Simulation summary

the gas-phase electron-impact dissociative ionization BH2(NCO) + e⁻ → H⁺ + BH(NCO) + 2e⁻ was studied in CCSD(T)//ωB97X-D3(BJ) (remark: not checked against measurements), where its thermodynamic threshold energy at 0 K equals 17.97 eV.
Within B2GP-PLYP-D3(BJ)//ωB97X-D3(BJ), the gas-phase dissociative ionization e⁻ + Ta(NtBu) → Ta⁺ + NtBu + 2 e⁻ (remark: not checked against measurements; an atom's spin-orbit lowering may be too small) is found to have a thermodynamic threshold energy at 0 K of 13.65 eV.
Within ωB97M-V//ωB97X-D3(BJ), the gas-phase ion-pair formation e⁻ + PF5 → PF4⁺ + F⁻ + e⁻ (remark: not checked against measurements) is found to have a thermodynamic threshold energy at 0 K of 9.79 eV.
Within ωB97M-V//ωB97X-D3(BJ), the gas-phase ion-pair formation e⁻ + Rh(Me-amd)(C2H4) → Rh(Me-amd)⁻ + C2H4⁺ + e⁻ (Me-amd: N,N'-dimethylacetamidinato) (remark: not checked against measurements; a ground state's spin is unsure) is found to have a thermodynamic threshold energy at 0 K of 11.83 eV.
gas-phase dissociative attachment (e + Re(OH)2 → OH + Re(OH)⁻) was studied in PBE0-D3(BJ)//ωB97X-D3(BJ) (remark: not checked against measurements; includes a large, rough spin-orbit shift; a ground state's spin is unsure), where its thermodynamic threshold energy at 0 K equals 3.81 eV.
Within PBE0-D3(BJ)//ωB97X-D3(BJ), the gas-phase ion-pair formation e⁻ + SnH3Et → SnH2Et⁺ + H⁻ + e⁻ (remark: not checked against measurements) is found to have a thermodynamic threshold energy at 0 K of 9.51 eV.
Within CCSD(T)//ωB97X-D3(BJ), the gas-phase dissociative electron attachment e⁻ + c-C3F6 → C3F5 (SMILES F[C]1C(F)(F)C1(F)F) + F⁻ (parent molecule: hexafluorocyclopropane) (remark: not checked against measurements) is found to have a thermodynamic threshold energy at 0 K of 1.65 eV.
Within B2GP-PLYP-D3(BJ)//ωB97X-D3(BJ), the gas-phase dissociative ionization e⁻ + SnCl4(NHMe2) → SnCl4 + HNMe2⁺ + 2 e⁻ (remark: not checked against measurements) is found to have a thermodynamic threshold energy at 0 K of 9.07 eV.
Within ωB97M-V//ωB97X-D3(BJ), the gas-phase dissociative ionization e⁻ + SnCl4(NMe3) → SnCl3(NMe3)⁺ + Cl + 2 e⁻ (remark: not checked against measurements) is found to have a thermodynamic threshold energy at 0 K of 9.87 eV.
the gas-phase dissociative electron attachment e⁻ + BHI2 → BHI + I⁻ was studied in B2GP-PLYP-D3(BJ)//ωB97X-D3(BJ) (remark: not checked against measurements), where its thermodynamic threshold energy at 0 K equals 0.58 eV.
the O-loss channel forming MoO(NH2)⁻ in DEA to gaseous MoO2(NH2) was studied in PBE0-D3(BJ)//ωB97X-D3(BJ) (remark: not checked against measurements), where its thermodynamic threshold energy at 0 K equals 5.67 eV.
Within B2GP-PLYP-D3(BJ)//ωB97X-D3(BJ), the gas-phase dissociative electron attachment e⁻ + TiFCl3 → TiCl3 + F⁻ (remark: not checked against measurements) is found to have a thermodynamic threshold energy at 0 K of 2.19 eV.
the F-loss channel forming SiHFCl⁻ in DEA to gaseous SiHF2Cl was studied in r2SCAN-D4//ωB97X-D3(BJ) (remark: not checked against measurements), where its thermodynamic threshold energy at 0 K equals 4.80 eV.
the gas-phase dissociative electron attachment e⁻ + dmbd → CH3C(CH2)CCH2 + CH3⁻ (parent molecule: 2,3-dimethyl-1,3-butadiene) was studied in CCSD(T)//ωB97X-D3(BJ) (remark: not checked against measurements), where its thermodynamic threshold energy at 0 K equals 3.87 eV.
the gas-phase dissociative ionization e⁻ + GeH3(SH) → GeH3 + SH⁺ + 2 e⁻ was studied in B2GP-PLYP-D3(BJ)//ωB97X-D3(BJ) (remark: not checked against measurements), where its thermodynamic threshold energy at 0 K equals 13.57 eV.
Within r2SCAN-D4//ωB97X-D3(BJ), dissociative electron attachment to gas-phase Mo(PF3)2 forming PF3⁻ and Mo(PF3) (remark: not checked against measurements; a ground state's spin is unsure) is found to have a thermodynamic threshold energy at 0 K of 1.81 eV.
the gas-phase electron-impact dissociative ionization TaClBr + e⁻ → Br⁺ + TaCl + 2e⁻ was studied in r2SCAN-D4//ωB97X-D3(BJ) (remark: not checked against measurements; includes a large, rough spin-orbit shift; a ground state's spin is unsure), where its thermodynamic threshold energy at 0 K equals 16.61 eV.
e + SiF2Cl2 → F + SiFCl2+ + 2e (dissociative ionization, gas phase) was studied in r2SCAN-D4//ωB97X-D3(BJ) (remark: not checked against measurements), where its thermodynamic threshold energy at 0 K equals 14.86 eV.
Within PBE0-D3(BJ)//ωB97X-D3(BJ), the dissociative (e,2e) reaction of gas-phase CH3CHF2 leading to atomic H and rearranged CHF2CH2⁺ (parent molecule: 1,1-difluoroethane) is found to have a thermodynamic threshold energy at 0 K of 11.84 eV.
Within CCSD(T)//ωB97X-D3(BJ), the gas-phase dissociative ionization e⁻ + RhHCl2 → RhHCl + Cl⁺ + 2 e⁻ (remark: not checked against measurements; a ground state's spin is unsure) is found to have a thermodynamic threshold energy at 0 K of 15.86 eV.
Within ωB97M-V//ωB97X-D3(BJ), the gas-phase electron-impact dissociative ionization RuOI2 + e⁻ → I⁺ + RuOI + 2e⁻ (remark: not checked against measurements; includes a large, rough spin-orbit shift; a ground state's spin is unsure) is found to have a thermodynamic threshold energy at 0 K of 12.57 eV.
Within CCSD(T)//ωB97X-D3(BJ), the gas-phase dissociative ionization e⁻ + CF3CO → CF2CO⁺ + F + 2 e⁻ (parent molecule: trifluoroacetyl radical) (remark: not checked against measurements) is found to have a thermodynamic threshold energy at 0 K of 13.28 eV.
Within ωB97M-V//ωB97X-D3(BJ), the reaction SiF(NH2)3(g) + e⁻ → Si(NH2)3(g) + F⁻(g) (remark: not checked against measurements) is found to have a thermodynamic threshold energy at 0 K of 3.75 eV.
the gas-phase dissociative electron attachment e⁻ + Mo(Me-amd)2 → Mo(Me-amd) + Me-amd⁻ (Me-amd: N,N'-dimethylacetamidinato) was studied in r2SCAN-D4//ωB97X-D3(BJ) (remark: not checked against measurements), where its thermodynamic threshold energy at 0 K equals 2.96 eV.